hybrid DFT (HSE06) run on tetragonal rutile tin dioxide, nearest-neighbor Zn_Sn–Al_Sn pair, charge -2, spin 1/2, about Cs symmetry, nucleus: Sn with 6 O at 1.99 to 2.12 Å, 3.67 Å from the atom with the most spin (remark: the isotropic part lacks core polarization) finished: smallest-magnitude principal value of the ¹¹⁹Sn hyperfine tensor = 11.2 MHz, intermediate-magnitude principal component of the tin-119 hyperfine interaction = 12.3 MHz, largest-magnitude principal value of the ¹¹⁹Sn hyperfine tensor = 12.8 MHz
hybrid DFT (HSE06) run on α-quartz SiO2 [P3221], Ga on Si's site next to Sn on Si's site, charge 0, spin 1/2, about C1 symmetry, nucleus: Sn with 4 O at 1.89 to 2.00 Å, part of the defect, 2.0 Å from the atom with the most spin (remark: the isotropic part lacks core polarization) finished: smallest-magnitude principal value of the ¹¹⁹Sn hyperfine tensor = 326 MHz, intermediate-magnitude principal component of the tin-119 hyperfine interaction = 328 MHz, largest-magnitude principal value of the ¹¹⁹Sn hyperfine tensor = 362 MHz